RPBE-D3//r2SCAN+rVV10 gives benzotriazole adsorbed on amorphous SiO2 with 2.1 OSiMe3 and 2.1 OH per nm² (adsorbed without dissociation, 0.69/nm²) (remark: not checked against measurements; distant slab atoms move, so it may depend on the cell's size; one small patch, and a learned potential made the glass; the surface is metastable, as it has a lower form) an E_ads (negative for stable adsorption) of -0.79 eV.

r2SCAN+rVV10 gives O-deficient orthorhombic Pca2_1 ZrO2 with uncompensated vacancies on 1.56% of the O sites (no applied stress, Zr32O63 supercell, polarization reversed uniformly by way of the tetragonal phase) a volume per cation site (TS) of 33.94 Å3 and a calculated band-gap energy (at the transition state) of 1.60 eV.

PBEsol on r2SCAN geometries predicts that slip on (100) with slip vector [001] in W [Im-3m] (remark: not checked against measurements) has a γ_usf with in-plane atomic positions held fixed and relaxation along the plane normal of 3848 mJ/m².

HSE06 gives Ca-doped tetragonal (P42/nmc) Hf0.5Zr0.5O2 with Ca on 6.25% of cation sites and compensating vacancies on 3.12% of O sites (stress-free, Hf15Zr15Ca2O62 SQS supercell, one configuration) (remark: not checked against measurements; the tetragonal cell is distorted, and is tetragonal only on average) an ε_∞ (mean) of 4.46.

PBE0-D3(BJ)/SMD//B3LYP-D4 with no outer waters and a literature proton hydration energy predicts that the loss of H⁺ from the neutral complex [Zr(O2)(OH)2(H2O)2] to give [Zr(O2)(OH)3(H2O)]⁻ in water (ligand, in any protonation state: peroxide) (remark: the same calculation in ωB97M-V/SMD missed its lab check; the method's mean absolute error on like measurements is 4.1 log units) has a negative base-10 logarithm of the acid dissociation constant at 25 °C of 8.8.

B2GP-PLYP-D3(BJ)//ωB97X-D3(BJ) predicts that the dissociative attachment process e + NiPr → H⁻ + (CH3)2CN in the gas phase (parent molecule: isopropylnitrene) (remark: not checked against measurements) has a minimum energy thermochemically required for the reaction at 0 K of 0.61 eV.

HSE06 gives a silver dopant on a silicon site in β-Si3N4 (spin state with total moment 4 μB for defect charge +1 and 3 μB for defect charge 0) (remark: the spin is unsure) a (+1/0) thermodynamic transition level above the valence band edge of 0.19 eV and a (+1/0) thermodynamic transition level below the conduction band edge of 5.58 eV.

LAK on r2SCAN geometries predicts that a Ga atom (bonded to 4 O; to 5 O without the defect; 2.82 Å from the defect) at an O vacancy holding one H (charge -1; as H on metal; the missing O was bonded to 3 In; nearest metals In at 1.7 Å, In at 2.1 Å, In at 2.3 Å, Ga at 3.0 Å and Zn at 3.1 Å) in amorphous In-Ga-Zn oxide (In:Ga:Zn = 4:2:3) (remark: such values missed their lab check; a learned potential made the glass; it may ionize in a larger cell; metals trap two of the electrons, and in HSE06 such forms are almost never as stable as charge +1; the sign means little, as η is near 1) has a C_Q (e²qQ/h) of ⁷¹Ga of 11.9 MHz.

TASK on r2SCAN geometries gives F-43m GaAs with [Te_As] = 1.4×10²¹ cm⁻³ (6.25% of As sites) (periodic dopants in the neutral charge state, lattice vectors of the r2SCAN-relaxed undoped host, spin-orbit effects omitted) (remark: the same calculation in HSE06 missed its lab check; the sampled k-points may miss some valleys) a blue shift of the absorption edge of the undoped host at the same electron concentration in jellium of 0.876 eV, an electron effective mass from the plasma frequency (undoped host in jellium, same n) of 0.237 m_e and a bare plasma energy of the jellium-doped host at the same electron density of 2.83 eV.

As measured, NbGa3 (I4/mmm) has a = 3.803 Å. RPBE predicts that the Nb-Ga compound NbGa3 [I4/mmm] has a unit-cell parameter a of 3.856 Å and a cell length c of 8.867 Å.

r2SCAN gives an O atom (bonded to 1 In, 1 Ga and 1 Zn; 3.82 Å from the defect) at interstitial H (charge -1; as a hydroxyl; nearest metals Ga at 2.3 Å, Zn at 2.6 Å, Ga at 2.7 Å, Ga at 3.0 Å and In at 3.6 Å) in low-density non-crystalline InGaZnO4 (mass density 5.24 g/cm³) (remark: such values missed their lab check; a learned potential made the glass; metals trap two of the electrons, and in HSE06 such forms are almost never as stable as charge +1; the sign means little, as η is near 1) a ¹⁷O QCC (C_Q) of 4.46 MHz and an EFG asymmetry parameter η of 0.91.

r2SCAN gives a free-standing (100) nanofilm (thickness 0.73 nm) of Pt-Al compound PtAl [P2_13] (6-atomic-layer slab, Al/Pt termination on both sides, each cleaved 0.92 Å above the next Al/Pt layer, in-plane current along the more conductive <100> direction at 300 K) (remark: not checked against measurements) a ballistic electrical conductance per unit width with a rigid -0.2 eV shift of the Fermi level of 4.84 G₀/nm, a ballistic electrical conductance per unit width with a rigid -0.1 eV shift of the Fermi level of 4.86 G₀/nm, a ballistic electrical conductance per unit width with a rigid +0.1 eV shift of the Fermi level of 4.16 G₀/nm and a ballistic electrical conductance per unit width with a rigid +0.2 eV shift of the Fermi level of 4.05 G₀/nm.